DFT results

MgZnAl4O8 in F-43m, +2.4% biaxial strain in the (001) plane; PBE; energy relative to the unstrained cell: 8.195 meV/atom; mean in-plane stress, positive in tension: 5.644 GPa
In₂AlP₂As in P3m1, trigonal; WC; hole mass (harmonic mean over directions): 0.133 m_e
CoPdF₄ in Cmmm, orthorhombic, +1.5% (001) biaxial strain; PBE; volume: 13.4 Å³ per atom
ordered InTe₀.₂₅Se₀.₅S₀.₂₅ in P3m1, trigonal; LDA; formation energy: -0.47 eV per atom
Sn₂BiPCl₂, nanosheet; PBEsol (remark: doubtful); ionization potential: 4.55 eV
CrRh₃ in Pm3̄m, cubic; PBEsol; volume: 13.1 Å³ per atom
Co₂NiSn₂S₂ in C2/m, monoclinic, [001] axis strained uniaxially by +1%; PBEsol; density of states within about 0.2 eV of the Fermi level: 0.763 states/eV per atom; energy relative to the unstrained cell: 0.676 meV/atom; uniaxial stress, positive in tension: 1.426 GPa
KTaO3 in Pm-3m; HSE06@PBE; calculated band gap: 3.91 eV [experiment: band gap 3.5 eV (perovskite, approximate)]